Formula & Theory & Nearest-neighbor Ni distance at the saddle point of the minimum-barrier hop [Å] & Height h at the TS of the most favorable hop, above the top atom of the clean surface [Å] & q$_{Bader}$ at the saddle point of the easiest hop [e] & Adatom local spin magnetic moment, magnitude, by Hirshfeld analysis at the saddle of the minimum-barrier hop [Bohr magnetons] \\
\hline
single Ni adatom on Ni(111) with 1.5% in-plane biaxial compression & RPBE & 2.27 & 1.81 & 0.09 & 0.89 \\